Q: What does BEEF-vdW give for Ga4AlP4As (space group Imm2, no. 44)?
A: The E_f is -0.5 eV atom⁻¹.

Task: estimate the OFR2 result for Y2LaSi6 (space group P6/mmm, no. 191).
Answer: E_f -0.6 eV atom⁻¹

Task: estimate the HSE06 result for CsLiSO4 (space group F-43m).
Answer: E_f -2.0 eV atom⁻¹

Task: estimate the LAK result for Sr2AlGeP (space group P2_1/m, no. 11) (remark: doubtful: it includes the strain energy of another functional's geometry).
Answer: E_f -0.8 eV atom⁻¹

Q: What does r2SCAN-L give for Cs2NaWF6 (space group Fm-3m, no. 225)?
A: The E_f is -2.5 eV atom⁻¹.

Q: What does PET-OMat-S (machine-learned potential) give for ZrV2C (space group Cmcm, no. 63)?
A: The E_f is -0.3 eV atom⁻¹.

Q: What does LDA give for MgAu2Sn (space group P4/mmm, no. 123)?
A: The E_f is -0.3 eV atom⁻¹.

Task: estimate the HSE06 result for Ga2BAlN3Sb (space group Pm, no. 6).
Answer: E_f -0.3 eV atom⁻¹

Task: estimate the optB88-vdW result for Li3Zn (space group P-6m2, no. 187).
Answer: E_f -0.1 eV atom⁻¹

Task: estimate the PET-OMat-S (machine-learned potential) result for Pd4GeSi (space group P4mm, no. 99).
Answer: E_f -0.6 eV atom⁻¹

Q: What does PBEsol give for GaAl3As2P2 (space group P3m1, no. 156)?
A: The E_f is -0.5 eV atom⁻¹.

Q: What does SCAN give for RbTaSe2 (space group P-6m2, no. 187)?
A: The E_f is -1.0 eV atom⁻¹.

Q: What does r2SCAN give for Na6TePo2 (space group Immm)?
A: The E_f is -1.0 eV atom⁻¹.

Q: What does PBEsol give for La4SeS3F4 (space group Fmm2, no. 42)?
A: The E_f is -3.1 eV atom⁻¹.

Task: estimate the r2SCAN result for Nb2Ta (space group C2/m, no. 12).
Answer: E_f 0.0 eV atom⁻¹

Task: estimate the PBEsol result for MgTaPt2 (space group P4/mmm, no. 123).
Answer: E_f -0.8 eV atom⁻¹